Calculated properties

compound; symmetry; method; calculated VBM–CBM gap [eV]
Sr2O(CN2); C2/c, #15; HSE; 4.6